Simulation summary

r2SCAN ΔSCF on r2SCAN+rVV10 geometries run on bare Co(0001) slab, S atom (bonded to 3 Co of the surface) of reacted SOCl2 (split into S (on Co), O (on Co) and 2 × Cl (on Co)), coverage 1.19 per nm² (remark: other products may be lower) finished: binding energy of the S 2p3/2 photoemission line (zero at the Fermi level, calibrated using one measured line) = 160.81 eV